lead titanium oxide Pb2TiO4 in P42/mbc by r2SCAN+U → total magnetic moment per atom 0.00 Bohr magnetons per atom
strontium bromide SrBr2 in Pbca by G0W0 with spin-orbit coupling → calculated E_g 6.98 eV
(010) Ti3SeS5 surface in Pmn21 by r2SCAN+rVV10 → ionisation energy 6.08 eV
Rb2Pt intermetallic in Fm-3m, (111) face by r²SCAN → E_surf 0.17 J m⁻²